DFT results

With rev-vdW-DF2, we obtain for CaCuSi<sub>3</sub> (I4mm, no. 107) a formation energy per atom of -0.28 eV per atom. With r²SCAN, we obtain for ordered Cd<sub>0.5</sub>Zn<sub>0.5</sub>Se<sub>0.5</sub>Te<sub>0.5</sub> (R3m, no. 160) a formation energy per atom of -0.60 eV per atom. Calculations on CsLi2Au3Br6 (C2/m) with GGA-PBEsol yield a formation energy per atom of -0.88 eV per atom. With r²SCAN+SOC, we obtain for Hf<sub>2</sub>CS (R-3m, no. 166) a formation energy per atom of -1.44 eV per atom. Calculations on Zr<sub>3</sub>Rh (Pm-3n, no. 223) with GGA-PBEsol yield a formation energy per atom of -0.34 eV per atom. Calculations on Zn<sub>2</sub>Hf<sub>2</sub>BiSb (Imma, no. 74) with BEEF-vdW (remark: doubtful: it includes the strain energy of another functional's geometry) yield a formation energy per atom of -0.22 eV per atom. With RPA@r²SCAN, we obtain for Ta2WB6 (R-3m) a formation energy per atom of -0.46 eV per atom. Calculations on Mg3Au4Zn (P4/mmm) with rSCAN (remark: doubtful: it includes the strain energy of another functional's geometry) yield a formation energy per atom of -0.53 eV per atom. Calculations on B<sub>4</sub>N<sub>2</sub>PAs (P3m1, no. 156) with PET-OMat-S (machine-learned potential) yield a formation energy per atom of -0.11 eV per atom. Calculations on La<sub>3</sub>FeRu<sub>2</sub>Co<sub>6</sub> (C2/m, no. 12) with GGA-PBEsol (remark: doubtful: it relaxed to a cell whose proportions differ from the given one's by over 8%) yield a formation energy per atom of 0.01 eV per atom. Calculations on BaAuCu (P-6m2) with PET-OMat-S (machine-learned potential) yield a formation energy per atom of -0.44 eV per atom. With MS-B86bl, we obtain for Sn2C (I-4m2) a formation energy per atom of 0.74 eV per atom. With HSE, we obtain for In2Al2NP3 (P3m1) a formation energy per atom of -0.33 eV per atom. Calculations on Ti<sub>4</sub>Si<sub>2</sub>CN (P-3m1, no. 164) with GGA-PBEsol yield a formation energy per atom of -1.14 eV per atom. With RPA@r²SCAN, we obtain for AuSnBi (P3m1, no. 156) (remark: doubtful: it includes the strain energy of another functional's geometry) a formation energy per atom of 0.00 eV per atom. With optB88-vdW, we obtain for SnSb<sub>2</sub>O<sub>6</sub> (C2/c, no. 15) (remark: doubtful: it includes the strain energy of another functional's geometry) a formation energy per atom of -1.52 eV per atom. With HSE, we obtain for WNbGeSi<sub>3</sub> (Cm, no. 8) a formation energy per atom of -0.36 eV per atom. Calculations on Rb<sub>3</sub>GaP<sub>2</sub>O<sub>8</sub> (C2/m, no. 12) with r²SCAN+D4 (remark: doubtful: it includes the strain energy of another functional's geometry) yield a formation energy per atom of -2.43 eV per atom. Calculations on In6NP2As3 (P3m1) with PET-OMat-S (machine-learned potential) yield a formation energy per atom of -0.08 eV per atom. With GGA-PBEsol, we obtain for YTaGa (P4/nmm) a formation energy per atom of -0.38 eV per atom. Calculations on Ni<sub>4</sub>ZnSb (C2/m, no. 12) with optB86b-vdW (remark: doubtful: it includes the strain energy of another functional's geometry) yield a formation energy per atom of -0.10 eV per atom. With r²SCAN, we obtain for K2Mg2Si2O7 (P-31m) a formation energy per atom of -2.86 eV per atom. With PET-OMat-S (machine-learned potential), we obtain for TiIrRhIn (I-4m2) a formation energy per atom of -0.61 eV per atom. Calculations on YNi<sub>3</sub>Cu<sub>2</sub> (P6/mmm, no. 191) with MACE-MPA-0 (machine-learned potential) yield a formation energy per atom of -0.28 eV per atom.